Simulation summary

rhombohedral perovskite LaCuO3(11-20), 2 O termination above O; r²SCAN; direction-averaged surface stress (tensile positive) 1.6 N/m
orthorhombic ZrMnIr(001) (space group Imma), Zr termination above 2 Ir and Zr; r²SCAN; electron work function 3.54 eV